Calculated properties

| compound | case | theory | remark | result |
|---|---|---|---|---|
| MoCl5 on Ru(0001) precovered with 0.25 ML O in hcp sites, (2×2) cell | associative (non-dissociative) adsorption at 0.99 nm⁻² | vdW-DF2 | not checked against measurements; at best metastable, as a reacted form is lower in r2SCAN+rVV10 | adsorption energy E_ads (negative = exothermic) -2.62 eV |
| InMe2(OiPr) adsorbed on α-cristobalite SiO2(101) with 4.9 single silanols per nm² | coverage 0.61 per nm², intact | RPBE-D3//r2SCAN+rVV10 | the same calculation in r2SCAN+rVV10 missed its lab check; counts from the monomer, though the vapour can be largely dimers; at best metastable, as a reacted form is lower in r2SCAN+rVV10 | adsorption energy E_ads (negative = exothermic) -1.35 eV |
| BCl3 on clean α-Al2O3(0001) | associative (non-dissociative) adsorption at 0.73 nm⁻² | rev-vdW-DF2//r2SCAN+rVV10 | not checked against measurements; at best metastable, as a reacted form is lower in r2SCAN+rVV10; a bond of the surface opens | adsorption energy E_ads (negative = exothermic) -1.94 eV |
| phenol adsorbed on bare Si(100), with buckled dimers (p(2×2)) | coverage 0.85 per nm², intact | ωB97M-V//r2SCAN+rVV10 | the same calculation in r2SCAN+rVV10 missed its lab check | adsorption energy E_ads (negative = exothermic) -1.96 eV |
| TiN(111) with a full layer of O in place of the next N layer, with adsorbed NH3 | associative (non-dissociative) adsorption at 1.08 nm⁻² | r2SCAN+rVV10 | not checked against measurements; an idealized termination | adsorption energy E_ads (negative = exothermic) -0.70 eV |
| EtOH adsorbed on amorphous HfO2 with 6.7 OH per nm² | associative (non-dissociative) adsorption at 0.84 nm⁻² | rev-vdW-DF2//r2SCAN+rVV10 | not checked against measurements; one small patch, and a learned potential made the glass | adsorption energy E_ads (negative = exothermic) -0.95 eV |
| SiHMe3 adsorbed on bare W(110) | coverage 0.88 per nm², intact | r2SCAN+rVV10 | this method missed its lab check; at best metastable, as a reacted form is lower in r2SCAN+rVV10 | adsorption energy E_ads (negative = exothermic) -0.50 eV |
| adsorbed Si2Cl6 on β-Si3N4(0001) terminated with 6.0 F plus 6.0 NH per nm² | associative (non-dissociative) adsorption at 0.67 nm⁻² | ωB97M-V//r2SCAN+rVV10 | not checked against measurements | adsorption energy E_ads (negative = exothermic) -0.66 eV |
| c-CH2CH2CH2CH2CH2 on Al3Sc(111) with mixed Al/Sc termination | - | rev-vdW-DF2 | this method missed its lab check | E_ads (negative if bound) -0.47 eV; formation energy w.r.t. CH4(g) + H2(g) 2.99 eV |
| AlMe2Cl adsorbed on fluorinated anatase TiO2(101), with 5.2 terminal F and 5.2 bridging F per nm² | associative (non-dissociative) adsorption at 0.86 nm⁻² | RPBE-D3//r2SCAN+rVV10 | not checked against measurements; counts from the monomer, though the vapour can be largely dimers; a bond of the surface opens | adsorption energy E_ads (negative = exothermic) -0.54 eV |